Compound; Space group; Functional; Formation energy per atom [eV atom⁻¹]
BaAlSiH; #156; r²SCAN; -0.55